First-principles data

| Formula | Space group | Case | Functional | Density of states N(E) averaged over approximately EF ± 0.4 eV [states/eV per atom] |
|---|---|---|---|---|
| Sn2Si6C7Ge | No. 156 | neutral carbon-site vacancy (V_C) (site 7 of 7), 48-atom cell | AM05 | 0.189 |